{"compound": "Co2InGe", "space_group": "Fm-3m", "method": "WC", "magnetization M [Bohr magnetons per atom]": 0.33}
{"compound": "CoRhBr6 (cobalt rhodium bromide)", "space_group": "R-3", "method": "GGA-PBEsol", "magnetization M [Bohr magnetons per atom]": 0.46}
{"compound": "BaLaFeSnO6", "space_group": "Pc", "system": "spins ferromagnetic", "method": "GGA-PBEsol", "magnetization M [Bohr magnetons per atom]": 0.50}
{"compound": "CoSnCl6", "space_group": "R-3", "method": "HSE", "magnetization M [Bohr magnetons per atom]": 0.38}
{"compound": "Ni7Si", "space_group": "Fm-3m", "method": "r²SCAN", "magnetization M [Bohr magnetons per atom]": 0.45}
{"compound": "Ba2CuWO6 (barium copper tungsten oxide)", "space_group": "I4/mmm", "method": "r²SCAN", "magnetization M [Bohr magnetons per atom]": 0.10}
{"compound": "CmO2", "space_group": "Fm-3m", "method": "rMS-RPBEl", "magnetization M [Bohr magnetons per atom]": 2.00}
{"compound": "BaCr2GaO8", "space_group": "P-3", "system": "spins ferromagnetic", "method": "r²SCAN", "magnetization M [Bohr magnetons per atom]": 0.08}
{"compound": "Ti2FeIr2CuGa2", "space_group": "P-4m2", "system": "-1% biaxial strain in the (001) plane", "method": "r²SCAN", "magnetization M [Bohr magnetons per atom]": 0.18}
{"compound": "MgV2O5", "space_group": "Cmcm", "system": "at 12 GPa", "method": "r²SCAN", "magnetization M [Bohr magnetons per atom]": 0.25}
{"compound": "Ir-Co-Ni compound IrCo3Ni2", "space_group": "Amm2", "method": "GGA-PBEsol", "magnetization M [Bohr magnetons per atom]": 1.10}
{"compound": "Hf-Fe-Co compound Hf2FeCo3", "space_group": "P63/mmc", "method": "HSE", "magnetization M [Bohr magnetons per atom]": 1.10}
{"compound": "IrTl2SbO8", "space_group": "Cmmm", "method": "AM05", "magnetization M [Bohr magnetons per atom]": 0.11}
{"compound": "V2MoS4Se2", "space_group": "P3m1", "method": "vdW-DF-cx", "magnetization M [Bohr magnetons per atom]": 0.17}
{"compound": "Ta3Nb2CrC6 (tantalum niobium chromium carbide)", "space_group": "P3m1", "system": "-4.5% uniaxial strain along [1-100]", "method": "MS-PBEl", "magnetization M [Bohr magnetons per atom]": 0.17}
{"compound": "Hf-Nb-Mn compound Hf2NbMn3", "space_group": "R-3m", "method": "r²SCAN+SOC", "magnetization M [Bohr magnetons per atom]": 0.70}